DFT results

hybrid DFT (HSE06) gives the W(Hf)–O(i) pair in ordered Hf0.5Zr0.5O2 (Pc) (polar orthorhombic phase, Hf and Zr in alternate (001) planes, charge -2, spin 1, about C1 symmetry, nucleus: W with 7 O at 1.98 to 2.28 Å, part of the defect and with the most spin) (remark: transition-metal guests' couplings missed their lab check; much of the isotropic part may be the PAW potential's error; the PAW potential made test molecules' isotropic parts too large; the orbital term is left out, and may be large; the isotropic part lacks core polarization; in a test radical the isotropic part was over 25% off the all-electron value) a ¹⁸³W hyperfine tensor principal value of smallest magnitude of -133 MHz, a principal ¹⁸³W hyperfine coupling constant (second largest in magnitude) of -158 MHz and a largest-magnitude ¹⁸³W HFC principal component of -164 MHz.